Simulation summary

At the RPBE level, a substitutional aluminum impurity at the Σ5 (210)[001] symmetric tilt grain boundary in face-centered cubic copper (one Al atom per 0.14 nm² of boundary, pulled along its normal at 0 K with the lateral lattice held, 30-site bicrystal 3.6 Å across at its narrowest with boundaries 12 Å apart, strain counted from the clean bicrystal's length, tension positive) shows a normal stress (at 18% strain) of 14.4 GPa, a normal stress (at 21% strain) of 14.7 GPa, a normal stress (at 22.5% strain) of 14.8 GPa and a normal stress (at 23.25% strain) of 14.9 GPa.